Simulation summary

1T-TaS2 in P-3m1 | HSEsol (remark: doubtful: it includes the strain energy of another functional's geometry) | E − E(Fmm2): 31.21 meV/atom